amorphous InGaZnO4 (cooled at 3 K/ps), Ga atom (bonded to 5 O; 2.31 Å from the defect) at an O vacancy holding two H (charge 0; as two H on metals; the missing O was bonded to 3 In and 1 Zn; nearest metals Zn at 1.9 Å, In at 2.2 Å, In at 2.2 Å, In at 2.3 Å and Ga at 3.1 Å); HSE06 on r²SCAN geometries (remark: such values missed their lab check; a learned potential made the glass); quadrupole coupling C_Q of ⁷¹Ga: 18.9 MHz